Computed values

RbSrBiBr6 [P312] was studied in HSE06, where its elastic stiffness constant C33 equals 8.35 GPa, its elastic stiffness constant C44 equals 4.09 GPa, its ν_VRH equals 0.324, its polycrystalline longitudinal sound velocity equals 1.986 km/s, its polycrystalline transverse sound velocity equals 1.013 km/s and its Debye temperature from elastic constants equals 96.44 K.